First-principles data

C2CaCl2O4 (Fdd2) by PBE => calculated least direct gap 4.78 eV
Cs2HgTe2 (I4/mmm) by PBE => volume 59.1 Å³/atom
magnesium chloride fluoride (P2_13) by r2SCAN => net moment 0.00 μB/atom
FeI4Ti (P-3m1) by r²SCAN+U => volume 35.5 Å³/atom
AgBr6FeTl2 (I4/m) by r²SCAN+rVV10 => net moment 0.00 μB/atom
OSeSrZn (R3m) by r²SCAN+rVV10 => energy of formation -2.01 eV/atom
HfNi2ZnSb2 (R3m) by PBE => volume 18.6 Å³/atom
F8MnSb (P2_1) by r²SCAN+U+rVV10 (remark: the magnetic order is undecided) => largest atomic moment 3.29 μB, magnetisation 0.38 T, lead of parallel spins over the best other order 0.0 meV per magnetic atom